Calculations on GaAl3Sb4 [Pmm2] with SevenNet-l3i5 (machine-learned potential) yield an E_f of -0.17 eV atom⁻¹. With HSE, we obtain for Nb4WMo3 [P4/mmm] (remark: doubtful: it includes the strain energy of another functional's geometry) an E_f of -0.11 eV atom⁻¹. With revTPSS, we obtain for Ga3AlN2SbP [Cm] (remark: doubtful: it includes the strain energy of another functional's geometry) an E_f of -0.10 eV atom⁻¹. With optB88-vdW, we obtain for the Ti-Nb-Ir compound Ti2NbIr [#131] (remark: doubtful: it includes the strain energy of another functional's geometry) an E_f of -0.57 eV atom⁻¹. Calculations on the Ta-Nb-Au compound TaNb3Au [#8] with MACE-MPA-0 (machine-learned potential) yield an E_f of -0.02 eV atom⁻¹. Calculations on Na2ZnGeS3Te [Cm] with r²SCAN yield an E_f of -0.83 eV atom⁻¹. With LDA, we obtain for Pb4SSe2Te [P4/mmm] (remark: doubtful: it includes the strain energy of another functional's geometry) an E_f of -0.45 eV atom⁻¹. Calculations on the lanthanum silver fluoride La2AgF8 [#12] with HSE yield an E_f of -3.35 eV atom⁻¹. With rev-vdW-DF2, we obtain for C2SiGe3 [Imm2] (remark: doubtful: it includes the strain energy of another functional's geometry) an E_f of 0.78 eV atom⁻¹. Calculations on the calcium titanium fluoride CaTiF5 [#15] with r2SCAN+rVV10 yield an E_f of -3.93 eV atom⁻¹. With LDA, we obtain for Zr2AuAl3 [R-3m] (remark: doubtful: it includes the strain energy of another functional's geometry) an E_f of -0.66 eV atom⁻¹. With vdW-DF-cx, we obtain for Zn3CdGa2P2N8 [P1] (remark: doubtful: it includes the strain energy of another functional's geometry) an E_f of -0.59 eV atom⁻¹.